First-principles data

Task: estimate the DD-PBE0 result for an H interstitial in amorphous In-Ga-Sn-Zn-O with atomic ratio In:Ga:Sn:Zn = 2:1:1:2 (independent structural model 4 with 145 atoms) (remark: a learned potential made the glass; the activation energy is too high, to judge by measurements on In-Ga-Zn oxides).
Answer: macroscopic migration barrier, highest saddle on the easiest long-range path minus deepest-site energy, q = +1 1.39 eV

Task: estimate the HSE06 (relaxed in HSE06) result for interstitial hydrogen in amorphous indium silicon oxide (In:Si = 14:1) (independent structural model 4 with 152 atoms) (remark: a learned potential made the glass; the activation energy is too high, to judge by measurements on In-Ga-Zn oxides).
Answer: macroscopic migration barrier, highest saddle on the easiest long-range path minus deepest-site energy, q = +1 1.10 eV

Q: What does HSE06 (relaxed in HSE06) give for interstitial hydrogen in amorphous indium silicon oxide (In:Si = 5:1) (independent structural model 4 with 155 atoms) (remark: a learned potential made the glass; the activation energy is too high, to judge by measurements on In-Ga-Zn oxides)?
A: The macroscopic migration barrier, highest saddle on the easiest long-range path minus deepest-site energy, q = +1 is 1.34 eV.

Q: What does HSE06 hybrid DFT give for interstitial H in a non-crystalline In-Sn-Zn mixed oxide (In:Sn:Zn = 1:1:1 by moles of metal) (independent structural model 4 with 150 atoms) (remark: a learned potential made the glass; the activation energy is too high, to judge by measurements on In-Ga-Zn oxides)?
A: The macroscopic migration barrier, highest saddle on the easiest long-range path minus deepest-site energy, q = +1 is 1.29 eV.

Task: estimate the r2SCAN meta-GGA result for interstitial hydrogen in amorphous tin zinc oxide (Sn:Zn = 1:2) (independent structural model 6 with 154 atoms) (remark: a learned potential made the glass; the activation energy is too high, to judge by measurements on In-Ga-Zn oxides).
Answer: macroscopic migration barrier, highest saddle on the easiest long-range path minus deepest-site energy, q = +1 1.23 eV

Task: estimate the HSE06 hybrid DFT result for H_i in amorphous InGaZnO4 generated with a cooling rate of 3 K/ps (independent structural model 6 with 168 atoms) (remark: a learned potential made the glass; the activation energy is too high, to judge by measurements).
Answer: macroscopic migration barrier, highest saddle on the easiest long-range path minus deepest-site energy, q = +1 1.29 eV

Q: What does HSE06 (relaxed in HSE06) give for interstitial H in a non-crystalline In-Ga-Zn mixed oxide (In:Ga:Zn = 10:1:1 by moles of metal) (independent structural model 2 with 177 atoms) (remark: a learned potential made the glass; the activation energy is too high, to judge by measurements)?
A: The macroscopic migration barrier, highest saddle on the easiest long-range path minus deepest-site energy, q = +1 is 1.47 eV.

Task: estimate the r2SCAN meta-GGA result for interstitial hydrogen in amorphous SnO2 (independent structural model 3 with 156 atoms) (remark: a learned potential made the glass; the activation energy is too high, to judge by measurements on In-Ga-Zn oxides).
Answer: macroscopic migration barrier, highest saddle on the easiest long-range path minus deepest-site energy, q = +1 1.21 eV

Task: estimate the HSE06 hybrid DFT result for interstitial hydrogen in amorphous gallium zinc oxide (Ga:Zn = 1:5) (independent structural model 2 with 150 atoms) (remark: a learned potential made the glass; the activation energy is too high, to judge by measurements).
Answer: macroscopic migration barrier, highest saddle on the easiest long-range path minus deepest-site energy, q = +1 1.70 eV

Task: estimate the HISS result for interstitial H in a non-crystalline In-Ga-Zn mixed oxide (In:Ga:Zn = 3:1:2 by moles of metal) (independent structural model 2 with 168 atoms) (remark: a learned potential made the glass; the activation energy is too high, to judge by measurements).
Answer: macroscopic migration barrier, highest saddle on the easiest long-range path minus deepest-site energy, q = +1 1.57 eV

Task: estimate the HSE06 hybrid DFT result for interstitial H in a non-crystalline In-Al-Zn mixed oxide (In:Al:Zn = 3:1:2 by moles of metal) (independent structural model 3 with 154 atoms) (remark: a learned potential made the glass; the activation energy is too high, to judge by measurements on In-Ga-Zn oxides).
Answer: macroscopic migration barrier, highest saddle on the easiest long-range path minus deepest-site energy, q = +1 1.55 eV

Task: estimate the HISS result for oxygen vacancy in 2:1:1 amorphous In-Ga-Zn oxide (In:Ga:Zn cation ratio) (independent structural model 2 with 171 atoms) (remark: a learned potential made the glass; not checked against measurements; corrected for the glass's own relaxation).
Answer: macroscopic migration barrier, highest saddle on the easiest long-range path minus deepest-site energy, q = +2 1.28 eV

Q: What does HSE06 hybrid DFT give for interstitial H in amorphous In-Ge oxide (In:Ge = 5:1) (155-atom sample no. 5) (remark: a learned potential made the glass; the activation energy is too high, to judge by measurements on In-Ga-Zn oxides)?
A: The macroscopic migration barrier, highest saddle on the easiest long-range path minus deepest-site energy, q = +1 is 1.14 eV.

Task: estimate the HSE06 (relaxed in HSE06) result for interstitial hydrogen in amorphous tin zinc oxide (Sn:Zn = 1:1) (mean over samples) (remark: a learned potential made the glass; the activation energy is too high, to judge by measurements on In-Ga-Zn oxides).
Answer: macroscopic migration barrier, highest saddle on the easiest long-range path minus deepest-site energy, q = +1 1.27 eV

Q: What does r2SCAN meta-GGA give for interstitial hydrogen in amorphous indium magnesium oxide (In:Mg = 5:1) (mean over samples) (remark: a learned potential made the glass; the activation energy is too high, to judge by measurements on In-Ga-Zn oxides)?
A: The macroscopic migration barrier, highest saddle on the easiest long-range path minus deepest-site energy, q = +1 is 1.28 eV.